Computed values

Q: What does r2SCAN meta-GGA give for NaLiCdO2 (C2/m, monoclinic) (+2.25% biaxial strain in the (001) plane, other dimensions held) (remark: doubtful: two programs disagree under PBEsol)?
A: The strain energy is 6.999 meV atom⁻¹.